Calculated properties

At the DFT (PBEsol) level, A15 AuTa3 shows a mean density of states in a window of roughly ±0.4 eV centred on EF of 1.106 states/eV per atom.

At the OFR2 level, Ga3InIr4La2 [P-4m2] shows a mean density of states in a window of roughly ±0.4 eV centred on EF of 0.482 states/eV per atom.

According to PET-MAD-S 1.6 (machine-learned potential), CsKPb2Br6 [Amm2] has a V/N of 36.9 Å³ per atom.

According to r2SCAN+D3(BJ), the neutral point defect Vac_N (next to 1 Mo, 4 Ti and 1 Zr) in MoTi4Zr2N7 [P-1] (42-atom cell, from the pure elements) (remark: doubtful: the cells may differ in a second way, such as a distortion that only some of them made, so their differences needn't come from the stated change) has a ΔEf of 2.78 eV.

At the r2SCAN meta-GGA level, Pt2ZrMg3 [Pmc2_1] shows a heat of formation of -0.78 eV atom⁻¹.

According to r2SCAN meta-GGA, the (010) surface of Pd3NiZn2 [Cmmm] (6.3 Å film) has a magnetization M of 0.18 μB/atom.

At the WC level, Zn3Hg3S2Se4 [P3m1] shows a computed HOMO-LUMO gap of 0.000 eV.

According to HSE06 hybrid DFT, the neutral point defect Vac_K (14-fold site) in Au3K3As2 [R-3m] (32-atom cell) has a computed largest gap near EF of 1.576 eV and a computed HOMO-LUMO gap of 0.000 eV.

At the HISS level, the neutral point defect S_i in Y3AsS2 [Immm] (30-atom cell) shows a mean density of states in a window of roughly ±0.4 eV centred on EF of 0.268 states/eV per atom.

At the DFT-LDA level, GaNiMg [P-62m] shows a mean density of states in a window of roughly ±0.4 eV centred on EF of 0.486 states/eV per atom.

According to vdW-DF2, TaAs [Pnma] has a mean density of states in a window of roughly ±0.4 eV centred on EF of 0.394 states/eV per atom.

According to DFT (PBEsol), the (10-10) surface of Y3Ni2CuAl3 [P-62m] (18.1 Å film) has a computed band-gap energy of 0.00 eV.